Relaxed structures from a DFT study of Ga on As's site near the interface of Al2O3 on As-terminated GaAs(001)

They can include metastable forms and reference structures, such as a clean host or a free molecule. Learned potentials proposed many of the starting structures, and made any amorphous part.

A periodic cell (Al56As55Ga49H4O78, charge -1, net moment 1 μB), relaxed in r2SCAN:
242
Lattice="11.3358 0 0 0 11.3358 0 -0.0883 -0.3394 31.3893" pbc="T T T"
As 10.128 4.025 0.2
Ga 0.925 0.509 0.313
As 3.622 3.54 0.273
As 1.192 6.634 0.262
H 11.241 5.183 0.367
As 7.462 7.282 0.351
As 10.298 10.101 0.546
As 4.84 10.179 0.744
As 6.562 0.578 0.929
Ga 8.471 5.386 1.547
Ga 0.034 2.378 1.592
Ga 2.677 5.292 1.704
Ga 5.349 2.646 1.772
Ga 11.305 8.151 1.752
Ga 2.699 11.146 1.84
Ga 5.846 8.218 1.887
Ga 8.575 10.923 2.082
As 7.043 3.946 3.038
As 4.204 6.763 3.073
As 1.313 3.862 3.186
As 9.857 6.724 3.16
As 1.434 9.511 3.233
As 4.142 1.144 3.33
As 9.907 1.212 3.274
As 7.125 9.55 3.469
Ga 5.628 5.354 4.505
Ga 8.412 2.561 4.609
Ga 11.272 5.303 4.579
Ga 2.809 8.094 4.621
Ga -0.01 10.998 4.588
Ga 2.735 2.562 4.69
Ga 8.543 8.079 4.737
Ga 5.615 11.05 4.699
As 4.229 3.968 6.028
As 1.379 6.693 6.036
As 4.191 9.569 6.046
As 1.36 1.073 6.071
As 7.05 1.128 6.076
As 9.844 3.94 6.052
As 7.022 6.699 6.058
As 9.938 9.588 6.064
Ga 0.002 8.149 7.448
Ga 5.625 8.168 7.45
Ga 5.615 2.537 7.457
Ga 11.262 2.488 7.452
Ga 2.801 5.329 7.476
Ga 8.442 5.32 7.49
Ga 2.787 10.992 7.473
Ga 8.482 11.004 7.453
As 4.217 1.096 8.872
As 9.875 1.077 8.903
As 1.367 3.894 8.876
As 7.031 3.911 8.911
As 4.211 6.765 8.892
As 9.885 6.758 8.866
As 1.385 9.557 8.893
As 7.054 9.582 8.869
Ga 2.792 2.49 10.299
Ga 8.45 2.491 10.312
Ga 11.281 5.321 10.277
Ga 5.632 5.357 10.301
Ga 2.798 8.164 10.322
Ga 8.469 8.159 10.288
Ga 5.652 11.027 10.28
Ga 11.288 10.958 10.293
As 1.379 1.036 11.686
As 4.215 3.945 11.703
As 9.83 3.952 11.716
As 1.37 6.711 11.714
As 7.071 6.744 11.736
As 4.229 9.616 11.693
As 9.855 9.562 11.736
As 7.071 1.071 11.752
Ga 11.24 2.453 13.011
Ga 5.674 2.57 13.101
Ga 11.248 8.087 13.11
Ga 5.67 8.223 13.079
Ga 2.824 11.008 13.141
Ga 2.787 5.315 13.158
Ga 8.436 5.333 13.24
Ga 8.477 10.981 13.209
As 1.346 3.771 14.437
As 9.938 1.093 14.541
As 4.249 1.192 14.487
As 4.275 6.815 14.502
As 1.37 9.494 14.461
As 7.023 9.544 14.619
As 7.022 3.891 14.684
As 9.895 6.729 14.67
Ga 11.216 5.036 15.906
Ga 2.817 8.18 15.921
Ga 0.102 10.98 15.9
Ga 5.649 11.136 15.906
Ga 2.786 2.497 15.989
Ga 5.474 5.312 16.022
Ga 8.522 2.432 16.079
Ga 8.528 8.228 16.121
As 1.906 6.064 17.016
As 9.574 10.146 17.146
As 3.693 10.2 17.158
As 1.842 0.613 17.398
As 3.688 4.345 17.44
As 7.032 1.021 17.546
As 10.116 3.585 17.501
As 7.045 6.686 17.502
H 5.934 2.106 17.725
H 1.415 6.287 18.434
Al 8.696 5.209 18.586
Al 10.044 9.838 19.41
Al 4.245 10.258 19.504
O 9.742 6.11 19.682
Al 6.4 7.39 19.721
O 10.908 8.325 19.952
O 5.073 8.729 20.016
O 5.313 0.284 20.093
O 8.413 10.126 20.114
O 8.185 4.34 20.151
O 2.244 7.491 20.229
O 2.579 10.308 20.179
Al 7.275 0.123 20.28
O 2.731 1.983 20.265
Al 1.483 0.566 20.413
O 5.482 3.242 20.415
O 5.132 6.253 20.445
Al 1.197 9.07 20.392
O 0.068 10.649 20.409
O 8.261 1.6 20.554
Al 4.447 1.789 20.575
O 0.263 1.958 20.603
O 0.36 4.625 20.614
Al 3.948 7.549 20.706
Al 7.248 3.065 20.81
O 2.847 4.677 20.801
Al 1.553 5.906 20.773
O 7.751 7.739 20.79
Al 1.538 3.262 20.942
Al 9.893 4.754 20.916
Al 9.6 7.418 20.911
Al 4.598 4.693 21.127
Al 9.989 1.656 21.281
Al 7.877 9.232 21.86
O 9.701 3.266 22.06
O 9.613 8.898 22.141
O 7.213 10.917 22.11
O 9.746 6.054 22.163
O 1.069 9.047 22.166
O 1.777 0.619 22.287
O 4.405 1.696 22.345
O 3.771 7.712 22.44
Al 10.94 10.12 22.387
O 10.142 0.396 22.488
O 1.331 6.36 22.494
O 7.019 2.902 22.586
O 4.857 4.532 22.84
O 1.486 3.44 22.885
O 4.152 10.242 22.927
Al 3.41 0.387 23.025
Al 2.076 7.901 23.016
O 6.683 8.524 23.161
Al 4.941 8.809 23.268
Al 5.463 2.591 23.445
Al 8.579 3.057 23.415
Al 1.355 1.797 23.583
Al 7.526 0.215 23.744
Al 1.317 5.058 23.698
Al 9.54 5.939 23.887
O 8.644 1.542 24.227
O 11.219 10.334 24.184
O 6.026 0.93 24.354
O 8.5 4.511 24.354
O 8.748 7.391 24.445
Al 10.056 0.404 24.545
O 2.758 1.13 24.501
O -0.033 1.804 24.608
Al 4.613 5.056 24.574
O 11.104 5.385 24.637
O 2.773 5.603 24.572
O 8.663 10.4 24.553
O 2.061 8.462 24.669
Al 6.737 7.669 24.821
O 4.978 3.323 24.939
O 4.929 8.245 24.937
O 6.292 5.935 25.004
Al 9.117 8.876 25.347
Al 0.783 9.506 25.393
Al 7.507 4.898 25.82
Al 3.481 9.015 25.819
Al 5.636 0.362 25.995
O 4.273 10.598 25.95
Al 2.873 0.55 26.203
O 7.575 8.501 26.273
O 10.733 8.721 26.27
Al -0.022 1.983 26.4
Al 2.753 6.032 26.369
O 1.941 10.334 26.358
O 10.302 0.503 26.479
O 4.172 5.041 26.466
Al 10.832 5.148 26.475
O 8.983 5.628 26.601
Al 4.75 3.389 26.72
O 4.497 1.525 26.817
O 1.713 1.891 26.789
O 7.018 0.05 26.918
O 10.603 3.485 26.922
O 6.585 3.832 26.947
O 1.159 5.604 26.938
O 3.185 7.675 26.96
Al 7.723 8.375 28.005
Al 11.128 8.663 28.102
Al 10.345 0.281 28.258
O 3.791 3.152 28.409
Al 8.839 5.641 28.385
Al 1.756 2.345 28.548
O 7.431 6.71 28.515
Al 6.971 0.103 28.64
O 10.567 5.515 28.604
O 9.419 8.573 28.614
O 0.215 10.321 28.582
Al 4.479 1.382 28.724
O 11.176 1.785 28.65
Al 6.843 3.556 28.714
O 1.058 7.598 28.665
Al 2.985 7.7 28.76
O 2.711 0.863 28.944
O 8.533 3.978 28.879
Al 1.072 5.73 28.891
O 5.177 -0.252 28.984
O 6.275 1.919 28.978
Al 10.55 3.541 28.95
O 8.819 0.002 29.106
O 1.067 3.882 29.097
O 2.933 5.877 29.053
O 7.132 9.518 29.225
O 4.863 7.774 29.291
O 2.975 9.423 29.319
O 5.693 4.831 29.378
Al 3.932 4.475 29.637
Al 1.768 10.745 29.566
Al 4.765 9.54 29.745
Al 6.103 6.544 29.765
Al 8.822 9.708 29.979
H 6.87 0.411 30.862

A periodic cell (Al56As55Ga49H4O78, charge -2), relaxed in r2SCAN:
242
Lattice="11.3358 0 0 0 11.3358 0 -0.0883 -0.3394 31.3893" pbc="T T T"
As 1.054 6.601 0.24
As 7.55 7.336 0.329
As 9.3 3.362 0.405
As 3.72 3.705 0.368
As 10.278 10.242 0.392
H 0.007 5.551 0.555
As 4.877 10.214 0.662
As 6.584 0.663 0.894
Ga 2.776 0.098 1.469
Ga 0.017 2.602 1.531
Ga 8.497 5.396 1.514
Ga 11.222 8.329 1.623
Ga 2.653 5.442 1.761
Ga 5.905 8.31 1.843
Ga 5.431 2.689 1.862
Ga 8.63 11.011 1.979
As 4.236 6.894 3.046
As 1.456 9.769 2.96
As 7.036 4.086 3.093
As 9.869 6.837 3.104
As 9.992 1.273 3.209
As 1.271 4.035 3.217
As 4.102 1.218 3.284
As 7.162 9.67 3.417
Ga 2.818 8.35 4.444
Ga 8.488 2.66 4.535
Ga 5.603 5.459 4.524
Ga 0.028 11.083 4.516
Ga 2.712 2.666 4.639
Ga 11.289 5.509 4.585
Ga 5.631 11.158 4.637
Ga 8.553 8.177 4.681
As 1.369 1.162 6.036
As 7.087 1.239 6.006
As 4.207 4.058 6.005
As 9.877 4.061 6.013
As 7.033 6.81 6.032
As 1.429 6.916 5.957
As 4.208 9.693 5.996
As 9.969 9.675 6.012
Ga 5.64 2.634 7.4
Ga 11.277 2.591 7.406
Ga 8.454 5.414 7.448
Ga 2.8 5.476 7.404
Ga 0.023 8.269 7.419
Ga 5.631 8.274 7.404
Ga 2.807 11.101 7.433
Ga 8.504 11.102 7.384
As 4.247 1.193 8.833
As 1.383 4.012 8.82
As 9.908 6.848 8.825
As 7.076 9.681 8.82
As 9.889 1.169 8.86
As 7.045 4.002 8.874
As 4.226 6.864 8.855
As 1.409 9.663 8.869
Ga 2.81 2.595 10.241
Ga 11.291 5.405 10.241
Ga 8.485 8.245 10.239
Ga 5.673 11.112 10.239
Ga 8.461 2.572 10.271
Ga 5.643 5.445 10.262
Ga 2.812 8.254 10.289
Ga 11.301 11.054 10.257
As 1.401 1.129 11.642
As 7.091 1.143 11.721
As 4.233 4.025 11.672
As 9.845 4.025 11.683
As 1.387 6.788 11.682
As 7.091 6.825 11.699
As 9.873 9.637 11.7
As 4.253 9.696 11.662
Ga 11.25 2.519 12.98
Ga 5.688 8.295 13.05
Ga 5.687 2.633 13.065
Ga 2.798 5.386 13.128
Ga 11.264 8.157 13.079
Ga 2.839 11.088 13.1
Ga 8.447 5.401 13.204
Ga 8.491 11.039 13.176
As 1.359 3.831 14.406
As 1.39 9.567 14.428
As 9.956 1.14 14.51
As 4.267 1.255 14.462
As 4.296 6.88 14.472
As 7.038 3.946 14.65
As 9.911 6.787 14.639
As 7.042 9.603 14.604
Ga 5.662 -0.141 15.89
Ga 11.223 5.084 15.88
Ga 2.833 8.241 15.888
Ga 0.126 11.039 15.885
Ga 8.527 2.464 16.045
Ga 2.795 2.55 15.962
Ga 5.485 5.359 15.987
Ga 8.552 8.275 16.102
As 1.911 6.124 16.974
As 9.607 10.186 17.144
As 3.707 10.258 17.151
As 1.863 0.671 17.39
As 3.693 4.402 17.41
As 7.04 1.068 17.543
As 10.142 3.588 17.461
As 7.083 6.683 17.466
H 5.946 2.154 17.726
H 1.425 6.36 18.384
Al 8.694 5.156 18.576
Al 10.068 9.825 19.407
Al 4.255 10.269 19.505
O 9.775 6.034 19.648
Al 6.391 7.369 19.667
O 10.912 8.289 19.916
O 5.08 8.726 19.987
O 8.425 10.103 20.104
O 5.333 0.275 20.151
O 8.191 4.281 20.16
O 2.231 7.439 20.205
O 2.598 10.266 20.211
Al 7.284 0.092 20.31
O 2.751 1.91 20.369
O 5.11 6.245 20.363
Al 1.197 9.02 20.397
O 0.099 10.601 20.417
Al 1.507 0.503 20.527
O 5.481 3.217 20.531
O 8.269 1.555 20.6
Al 4.46 1.756 20.712
O 0.284 1.892 20.684
O 0.38 4.57 20.661
Al 3.94 7.542 20.66
O 7.772 7.693 20.709
O 2.857 4.608 20.808
Al 1.583 5.851 20.802
Al 7.259 3.026 20.882
Al 9.906 4.684 20.905
Al 9.614 7.357 20.852
Al 1.556 3.206 21.007
Al 4.606 4.721 21.175
Al 10.001 1.572 21.34
Al 7.903 9.166 21.803
O 9.698 3.195 22.087
O 9.752 6.009 22.108
O 9.625 8.817 22.108
O 7.236 10.844 22.12
O 1.073 8.982 22.178
O 1.796 0.544 22.398
O 3.763 7.751 22.386
O 10.147 0.28 22.518
O 4.403 1.63 22.485
O 1.416 6.325 22.519
Al 10.938 10.011 22.453
O 7.026 2.802 22.661
O 1.506 3.366 22.942
O 4.821 4.87 22.852
O 4.21 10.22 23.03
Al 2.106 7.888 23.062
O 6.725 8.441 23.075
Al 3.392 0.317 23.191
Al 4.998 8.756 23.198
Al 8.617 2.963 23.477
Al 5.609 2.254 23.599
Al 1.354 1.735 23.68
Al 1.38 5.012 23.711
Al 7.579 0.048 23.778
Al 9.562 5.886 23.823
O 8.64 1.418 24.252
O 8.545 4.468 24.327
O 11.224 10.179 24.255
O 6.05 0.684 24.413
O 8.759 7.323 24.39
O 11.139 5.383 24.534
Al 10.063 0.261 24.613
O -0.051 1.625 24.641
Al 4.678 5.019 24.596
O 8.699 10.262 24.578
O 2.705 1.051 24.677
O 2.755 5.513 24.683
Al 6.823 7.555 24.73
O 2.124 8.506 24.726
O 5.021 8.118 24.841
O 5.147 3.277 24.886
O 6.365 5.864 25.042
Al 9.148 8.74 25.398
Al 0.759 9.399 25.537
Al 7.612 4.861 25.832
Al 3.648 8.738 25.77
Al 5.549 0.105 26.034
O 4.14 10.399 26.063
O 7.546 8.399 26.204
Al 10.822 5.008 26.291
O 10.72 8.534 26.331
Al 11.143 1.925 26.431
O 10.238 0.359 26.534
Al 2.753 0.621 26.477
O 10.348 3.407 26.524
O 4.233 4.88 26.462
Al 2.742 5.781 26.513
O 9.072 5.649 26.571
O 1.708 10.368 26.632
O 4.57 1.449 26.725
Al 4.928 3.284 26.706
O 6.949 -0.218 26.928
O 3.293 7.456 26.918
O 1.475 1.965 27.004
O 6.722 3.801 26.96
O 1.057 5.476 26.979
Al 7.58 8.361 27.941
Al 10.204 0.054 28.319
Al 8.929 5.789 28.342
Al 10.95 8.251 28.271
O 2.816 0.514 28.372
O 4.049 3.058 28.406
O 7.393 6.667 28.438
Al 1.898 10.316 28.467
Al 6.958 0.172 28.615
Al 4.464 1.314 28.63
O 1.259 7.622 28.642
O 9.212 8.69 28.556
Al 6.966 3.566 28.736
O 10.505 6.417 28.663
Al 3.1 7.524 28.729
O 0.113 10.104 28.67
O 10.775 1.696 28.752
O 6.436 1.909 28.866
Al 1.255 2.236 28.873
O 8.666 4.128 28.909
Al 0.919 5.749 28.918
O 2.883 5.657 28.916
O 5.235 -0.202 29.079
O 3.182 9.296 29.075
O 8.651 -0.137 29.157
O 0.458 3.954 29.151
O 6.868 9.321 29.255
O 5.782 4.764 29.445
O 4.846 7.568 29.382
Al 10.171 3.251 29.607
Al 4.01 4.379 29.572
Al 4.945 9.449 29.666
Al 6.188 6.47 29.796
Al 8.579 9.555 30.06
H 6.835 0.645 30.854
Ga 1.765 1.598 31.361

A periodic cell (Al56As55Ga49H4O78, charge +1, net moment 1 μB), relaxed in r2SCAN:
242
Lattice="11.3358 0 0 0 11.3358 0 -0.0883 -0.3394 31.3893" pbc="T T T"
As 1.052 6.584 0.257
As 7.487 7.263 0.293
As 3.656 3.634 0.377
As 10.154 10.315 0.488
H 11.33 5.549 0.585
As 4.769 10.199 0.691
As 6.507 0.589 0.902
Ga 10.661 1.629 1.006
Ga 1.744 2.146 1.189
Ga 8.564 5.285 1.451
Ga 11.295 8.304 1.675
Ga 2.655 5.427 1.812
Ga 5.842 8.215 1.843
Ga 2.846 -0.019 1.941
Ga 5.423 2.637 1.862
Ga 8.448 10.882 2.14
As 7.077 4.015 3.033
As 9.91 6.745 3.057
As 4.238 6.824 3.076
As 1.454 9.656 3.116
As 1.4 3.821 3.166
As 9.868 1.148 3.283
As 4.288 1.185 3.479
As 7.081 9.474 3.488
Ga 11.299 5.31 4.526
Ga 5.653 5.392 4.533
Ga 8.44 2.617 4.595
Ga 2.841 8.208 4.568
Ga 0.019 11.023 4.602
Ga 8.591 8.038 4.707
Ga 2.808 2.631 4.767
Ga 5.71 11.021 4.8
As 9.883 3.973 6.028
As 1.419 6.737 5.951
As 9.97 9.58 6.033
As 1.394 1.104 6.066
As 7.136 1.156 6.091
As 4.297 4.015 6.074
As 7.059 6.718 6.064
As 4.205 9.596 6.074
Ga 0.035 8.15 7.43
Ga 11.296 2.518 7.454
Ga 5.675 2.552 7.484
Ga 8.476 5.333 7.498
Ga 2.831 5.393 7.466
Ga 5.654 8.183 7.467
Ga 2.801 11.022 7.5
Ga 8.547 11.012 7.465
As 4.251 1.119 8.871
As 9.922 1.097 8.905
As 1.4 3.938 8.854
As 7.079 3.926 8.924
As 4.242 6.79 8.902
As 9.919 6.773 8.856
As 1.406 9.562 8.886
As 7.089 9.606 8.861
Ga 2.821 2.523 10.292
Ga 8.489 2.501 10.329
Ga -0.028 5.338 10.283
Ga 5.662 5.37 10.311
Ga 2.822 8.185 10.334
Ga 8.499 8.175 10.287
Ga -0.014 10.97 10.302
Ga 5.683 11.044 10.287
As 1.413 1.058 11.677
As 4.241 3.961 11.705
As 9.864 3.965 11.721
As 1.394 6.726 11.715
As 7.102 6.759 11.733
As 4.256 9.635 11.693
As 9.878 9.579 11.734
As 7.097 1.085 11.755
Ga 11.269 2.462 13.018
Ga 5.694 2.58 13.109
Ga 11.267 8.1 13.112
Ga 5.692 8.233 13.078
Ga 2.85 11.029 13.143
Ga 2.807 5.326 13.164
Ga 8.46 5.343 13.245
Ga 8.498 10.991 13.214
As 1.369 3.781 14.445
As 9.96 1.102 14.542
As 4.269 1.206 14.499
As 4.296 6.824 14.496
As 1.39 9.511 14.453
As 7.042 9.553 14.618
As 7.043 3.9 14.688
As 9.915 6.739 14.671
Ga 11.233 5.045 15.912
Ga 2.828 8.182 15.91
Ga 0.115 10.981 15.901
Ga 5.661 11.135 15.911
Ga 2.806 2.511 16.005
Ga 5.488 5.321 16.021
Ga 8.545 2.439 16.085
Ga 8.539 8.23 16.118
As 1.92 6.078 17.018
As 9.586 10.146 17.144
As 3.701 10.195 17.154
As 1.851 0.613 17.404
As 3.705 4.363 17.45
As 10.131 3.597 17.51
As 7.044 6.7 17.5
As 7.048 1.019 17.552
H 5.95 2.102 17.743
H 1.439 6.319 18.435
Al 8.693 5.217 18.578
Al 10.056 9.832 19.403
Al 4.241 10.253 19.494
O 9.737 6.111 19.684
Al 6.402 7.393 19.722
O 10.921 8.324 19.975
O 5.298 0.287 20.08
O 8.171 4.344 20.149
O 5.071 8.735 20.051
O 8.431 10.141 20.122
Al 7.269 0.131 20.233
O 2.709 2.007 20.247
O 2.583 10.318 20.189
O 2.237 7.506 20.253
Al 1.462 0.584 20.352
O 5.462 3.24 20.41
Al 1.203 9.084 20.41
O 0.062 10.654 20.411
Al 4.423 1.788 20.545
O 5.133 6.258 20.464
O 8.253 1.601 20.553
O 0.24 1.975 20.588
O 0.346 4.65 20.645
Al 3.941 7.546 20.719
Al 7.232 3.063 20.792
O 2.825 4.703 20.817
Al 1.533 5.937 20.806
O 7.769 7.752 20.77
Al 1.52 3.28 20.922
Al 9.873 4.753 20.911
Al 9.606 7.417 20.911
Al 4.58 4.692 21.108
Al 9.973 1.655 21.27
Al 7.904 9.257 21.816
O 9.681 3.261 22.064
O 7.193 10.917 22.093
O 1.728 0.615 22.247
O 9.734 6.049 22.166
O 9.627 8.909 22.159
O 1.084 9.082 22.197
O 4.356 1.677 22.321
Al 10.952 10.136 22.399
O 10.15 0.411 22.509
O 1.322 6.407 22.54
O 3.764 7.719 22.463
O 6.985 2.887 22.574
O 4.827 4.508 22.83
O 1.458 3.44 22.883
Al 3.351 0.366 22.974
O 4.135 10.235 23
Al 2.078 7.956 23.069
O 6.72 8.508 23.114
Al 4.99 8.813 23.2
Al 5.415 2.588 23.398
Al 8.544 3.039 23.4
Al 1.272 1.788 23.533
Al 7.476 0.198 23.733
Al 1.292 5.056 23.687
Al 9.528 5.909 23.881
O 8.585 1.528 24.227
O 11.229 10.357 24.234
O 5.952 0.877 24.339
O 8.483 4.486 24.358
O 8.745 7.371 24.442
Al 10.009 0.405 24.519
O 2.664 1.084 24.463
O 8.645 10.393 24.542
O 11.245 1.813 24.605
Al 4.59 5.028 24.557
O 11.084 5.353 24.647
O 2.747 5.603 24.584
Al 6.803 7.612 24.745
O 2.089 8.623 24.742
O 4.922 3.283 24.91
O 5.015 8.212 24.878
O 6.271 5.898 24.99
Al 9.101 8.876 25.336
Al 0.759 9.588 25.507
Al 3.63 8.841 25.743
Al 7.482 4.862 25.819
Al 5.512 0.275 25.939
O 4.081 10.535 25.97
Al 2.801 0.638 26.154
O 7.553 8.48 26.237
O 10.7 8.741 26.323
Al 11.24 1.983 26.385
Al 2.696 5.934 26.379
O 10.245 0.496 26.491
O 4.125 4.97 26.483
Al 10.778 5.107 26.472
O 8.956 5.629 26.587
Al 4.728 3.335 26.677
O 1.705 10.55 26.687
O 4.403 1.483 26.781
O 1.653 1.967 26.755
O 6.878 -0.05 26.873
O 6.526 3.794 26.928
O 3.188 7.588 26.916
O 10.53 3.458 26.976
O 1.098 5.556 26.964
Al 7.604 8.34 27.964
Al 10.983 8.582 28.166
Al 10.234 0.261 28.265
O 3.671 3.075 28.429
Al 8.779 5.664 28.366
O 7.31 6.67 28.448
Al 1.663 2.345 28.524
Al 1.84 10.56 28.532
Al 6.865 0.112 28.583
O 1.016 7.594 28.642
O 9.278 8.517 28.649
Al 4.386 1.357 28.702
O 11.152 1.713 28.676
Al 6.774 3.539 28.706
O 10.496 5.522 28.651
Al 2.975 7.619 28.715
O 0.074 10.258 28.683
O 8.432 4.019 28.815
O 2.574 0.808 28.909
O 6.179 1.901 28.915
Al 0.986 5.707 28.92
O 5.082 -0.251 28.964
O 8.679 -0.066 29.039
Al 10.461 3.498 29.003
O 2.859 5.826 29.042
O 0.987 3.855 29.144
O 2.992 9.379 29.104
O 6.944 9.458 29.195
O 4.785 7.696 29.32
O 5.587 4.773 29.402
Al 3.83 4.421 29.598
Al 4.785 9.495 29.678
Al 6.052 6.483 29.758
Al 8.631 9.665 29.991
H 6.859 0.426 30.849
As 9.414 3.107 31.323

A periodic cell (Al56As55Ga49H4O78, charge -2), relaxed in r2SCAN:
242
Lattice="11.3358 0 0 0 11.3358 0 -0.0883 -0.3394 31.3893" pbc="T T T"
As 9.548 3.47 0.241
Ga 0.941 0.563 0.331
As 3.653 3.542 0.284
As 1.121 6.562 0.297
As 7.5 7.287 0.354
H 0.054 5.507 0.537
As 10.312 10.124 0.537
As 4.858 10.186 0.745
As 6.585 0.594 0.928
Ga 8.516 5.317 1.475
Ga 11.267 2.409 1.573
Ga 2.687 5.274 1.721
Ga 5.389 2.666 1.784
Ga 11.296 8.172 1.762
Ga 2.714 11.159 1.834
Ga 5.87 8.216 1.878
Ga 8.592 10.937 2.079
As 7.053 3.971 3.069
As 9.847 6.714 3.141
As 4.218 6.76 3.074
As 1.289 3.853 3.173
As 1.442 9.522 3.233
As 4.156 1.154 3.328
As 9.929 1.184 3.314
As 7.135 9.555 3.466
Ga 5.625 5.344 4.517
Ga 8.414 2.555 4.603
Ga 11.274 5.313 4.561
Ga 2.813 8.093 4.608
Ga -0.007 10.976 4.611
Ga 2.718 2.555 4.671
Ga 8.543 8.064 4.721
Ga 5.62 11.051 4.693
As 9.851 3.94 6.048
As 4.212 3.959 6.03
As 1.382 6.693 6.037
As 4.197 9.567 6.045
As 1.366 1.065 6.081
As 7.054 1.123 6.083
As 7.021 6.699 6.064
As 9.933 9.564 6.077
Ga 5.611 2.533 7.449
Ga 11.265 2.487 7.444
Ga 5.628 8.168 7.447
Ga 8.483 10.996 7.449
Ga 2.796 5.325 7.473
Ga 8.446 5.315 7.482
Ga 0.005 8.137 7.451
Ga 2.795 10.987 7.472
As 4.222 1.091 8.878
As 9.878 1.072 8.902
As 1.367 3.89 8.881
As 7.031 3.907 8.907
As 9.887 6.748 8.872
As 4.213 6.761 8.891
As 1.388 9.551 8.895
As 7.056 9.578 8.875
Ga 2.794 2.485 10.296
Ga 8.451 2.486 10.304
Ga 11.281 5.313 10.278
Ga 5.635 5.354 10.295
Ga 2.8 8.159 10.318
Ga 8.472 8.153 10.286
Ga 5.656 11.022 10.281
Ga 11.291 10.955 10.288
As 1.381 1.03 11.687
As 4.218 3.942 11.702
As 9.829 3.945 11.717
As 1.372 6.706 11.715
As 7.073 6.739 11.738
As 4.231 9.61 11.695
As 9.859 9.556 11.737
As 7.076 1.066 11.753
Ga 11.24 2.447 13.007
Ga 5.677 2.566 13.095
Ga 11.252 8.082 13.109
Ga 5.671 8.218 13.078
Ga 2.826 11.003 13.139
Ga 2.789 5.311 13.155
Ga 8.438 5.329 13.237
Ga 8.481 10.975 13.204
As 1.348 3.765 14.433
As 9.941 1.087 14.538
As 4.254 1.188 14.482
As 4.276 6.811 14.503
As 1.373 9.489 14.463
As 7.026 9.54 14.618
As 7.025 3.887 14.681
As 9.898 6.723 14.67
Ga 11.219 5.028 15.904
Ga 2.821 8.178 15.925
Ga 0.105 10.977 15.898
Ga 5.656 11.136 15.903
Ga 2.789 2.49 15.981
Ga 5.476 5.304 16.017
Ga 8.522 2.424 16.072
Ga 8.53 8.222 16.117
As 1.91 6.053 17.017
As 9.572 10.145 17.14
As 3.7 10.202 17.156
As 1.847 0.612 17.393
As 3.693 4.333 17.436
As 7.036 1.021 17.546
As 10.118 3.574 17.496
As 7.047 6.676 17.496
H 5.939 2.108 17.721
H 1.413 6.26 18.436
Al 8.697 5.196 18.579
Al 10.046 9.844 19.404
Al 4.255 10.266 19.502
O 9.75 6.101 19.661
Al 6.397 7.389 19.709
O 10.908 8.323 19.931
O 5.08 8.732 20.002
O 5.318 0.294 20.096
O 8.193 4.336 20.149
O 8.417 10.133 20.11
O 2.253 7.491 20.203
O 2.589 10.301 20.168
Al 7.278 0.123 20.297
O 2.739 1.983 20.261
Al 1.497 0.558 20.423
O 5.491 3.255 20.431
O 5.131 6.259 20.443
Al 1.201 9.066 20.371
O 0.083 10.643 20.387
O 8.256 1.603 20.573
Al 4.454 1.801 20.583
O 0.272 1.948 20.627
O 0.368 4.621 20.604
Al 1.567 5.903 20.748
Al 3.952 7.56 20.699
Al 7.256 3.074 20.835
O 2.858 4.671 20.788
O 7.749 7.739 20.77
Al 1.546 3.26 20.941
Al 9.9 4.75 20.909
Al 9.598 7.414 20.884
Al 4.602 4.705 21.146
Al 9.99 1.65 21.301
Al 7.873 9.22 21.864
O 9.705 3.268 22.067
O 9.738 6.058 22.137
O 9.61 8.875 22.118
O 1.071 9.036 22.144
O 7.208 10.906 22.112
O 1.823 0.603 22.28
O 4.419 1.718 22.352
O 3.771 7.723 22.43
Al 10.933 10.085 22.378
O 10.131 0.352 22.462
O 1.361 6.357 22.465
O 7.028 2.936 22.61
O 1.504 3.44 22.878
O 4.851 4.564 22.861
O 4.2 10.25 22.897
Al 3.453 0.388 23.041
Al 2.077 7.9 23.01
O 6.685 8.507 23.157
Al 4.946 8.802 23.272
Al 8.595 3.074 23.443
Al 5.474 2.606 23.467
Al 1.394 1.787 23.558
Al 7.514 0.213 23.748
Al 1.337 5.068 23.68
Al 9.546 5.97 23.864
O 8.652 1.53 24.2
O 11.184 10.265 24.171
O 6.018 0.938 24.354
O 8.525 4.541 24.368
O 8.754 7.408 24.441
Al 10.05 0.365 24.516
O 2.781 1.137 24.504
O -0.011 1.701 24.525
O 8.644 10.39 24.545
Al 4.623 5.074 24.61
O 11.131 5.465 24.574
O 2.759 5.605 24.598
O 2.062 8.472 24.655
Al 6.747 7.67 24.833
O 4.928 8.237 24.938
O 4.997 3.34 24.957
O 6.321 5.94 25.036
Al 9.123 8.881 25.363
Al 0.775 9.496 25.399
Al 3.471 9.008 25.821
Al 7.557 4.92 25.867
O 4.261 10.591 25.933
Al 5.614 0.365 25.998
Al 2.859 0.559 26.218
Al -0.049 1.976 26.299
O 7.58 8.503 26.281
O 10.731 8.728 26.291
Al 10.843 5.107 26.374
Al 2.723 6.009 26.413
O 1.933 10.334 26.352
O 10.298 0.488 26.455
O 4.173 5.056 26.473
O 10.554 3.465 26.572
O 9.051 5.672 26.639
Al 4.778 3.406 26.746
O 4.471 1.525 26.806
O 1.656 1.867 26.801
O 6.999 0.046 26.909
O 6.606 3.856 26.97
O 1.111 5.586 26.979
O 3.153 7.672 26.959
Al 7.726 8.372 28.017
Al 11.122 8.693 28.126
Al 10.306 0.325 28.245
O 3.891 3.184 28.403
Al 8.876 5.63 28.423
O 7.447 6.705 28.516
Al 6.949 0.122 28.635
Al 1.572 2.292 28.571
O 9.414 8.589 28.628
O 0.2 10.366 28.585
Al 4.455 1.413 28.725
O 11.063 1.868 28.663
O 1.034 7.602 28.682
Al 6.84 3.562 28.756
O 10.554 5.44 28.838
Al 2.965 7.701 28.764
O 2.673 0.897 28.939
O 8.516 3.99 28.903
Al 1.04 5.711 28.947
O 5.147 -0.237 28.978
O 6.272 1.913 28.966
O 2.914 5.874 29.039
O 8.791 -0.003 29.087
O 1.062 3.854 29.218
O 7.107 9.517 29.225
O 4.85 7.774 29.294
O 2.962 9.429 29.323
Al 10.496 3.568 29.427
O 5.698 4.855 29.409
Al 3.937 4.482 29.638
Al 1.759 10.76 29.585
Al 4.764 9.546 29.743
Al 6.12 6.56 29.775
Al 8.802 9.724 29.987
H 6.884 0.438 30.863
